We ran HSE06+D3 on PNS2Cl6 (Immm) and found that its computed minimum direct energy gap is 2.895 eV and its hole effective mass (harmonic mean over directions) is 1.647 m_0. We ran PBEsol on CdGe2 (R-3m) (with the lattice vectors of MgGe2) and found that its Debye temperature from elastic wave velocities is 215.9 K. We ran PBEsol on BaGe3O4 (P-62c) (on the lattice of BaSn3O4) and found that its bulk elastic modulus is 16 GPa. When BeHgZn2S3Se (Cm) is calculated with r2SCAN, the computed energy gap is 1.55 eV. We ran r2SCAN on In2Si2O7 (P2_1/m) and found that its ⟨d⟩ from the In site to its 7 NNs is 2.277 Å. We ran MACE-MPA-0+D3(BJ) (machine-learned potential) on In2Sc3AlN6 (Pm) and found that its bulk elastic modulus is 207 GPa. We ran SevenNet-l3i5 (machine-learned potential) on SrGa2As2 (R-3m) and found that its minimum optical phonon frequency ω_min at the Γ point (imaginary modes negative) is 58.26 cm-1. When C4H7N3Se2 (P2_1/c) is calculated with rMS-RPBEl (remark: doubtful: the cells may differ in a second way, such as a distortion that only some of them made, so their differences needn't come from the stated change), the computed energy gap is 1.26 eV. We ran PBEsol+DMFT on ZrNbSe4 (P2/m) and found that its largest persistent d-electron local moment in the paramagnet is 0.228 μB, its largest instantaneous d-shell magnetic moment is 1.707 μB and its effective mass enhancement is 1.120. When VCuCd2 (P4/mmm) is calculated with PET-OMat-S (machine-learned potential) (remark: not the ground state), the isotropic shear modulus μ (Hill approximation) is 32.38 GPa, the Hill Young's modulus E_H is 84.98 GPa, the elastic stiffness coefficient c11 is 102.5 GPa, the elastic stiffness coefficient c12 is 60.91 GPa, the elastic stiffness coefficient c13 is 63.28 GPa and the elastic stiffness coefficient c33 is 99.60 GPa. When Mg3Y4Co2 (P2/m) is calculated with PBEsol, the Debye temperature from elastic wave velocities is 275.5 K. When CoPt7 (I4/mmm) (+1.6% equibiaxial strain in (001), other strain components zero) is calculated with PBEsol+DMFT, the largest persistent d-electron local moment in the paramagnet is 1.837 μB and the largest instantaneous d-shell magnetic moment is 2.019 μB.